IrNaS2 (space group P-3m1, No. 164) / vdW-DF-cx / atomic volume 18.1 Å³/atom
NiFe3 (space group Cmmm, No. 65) / MACE-MPA-0 (machine-learned potential) / Debye temperature from elastic constants 432.8 K
Zn8IrCu3 (space group Pm-3m, No. 221) / r²SCAN / atomic volume 15.8 Å³/atom
Ni2FeTe4 (space group C2/m, No. 12) / PBEsol / density 8.454 g cm⁻³ / average nearest-neighbour interatomic distance 2.549 angstrom / a-axis lattice constant 12.25 angstrom / lattice constant b 3.870 angstrom / c 6.593 angstrom / interaxial angle β in the conventional cell 120.7 degrees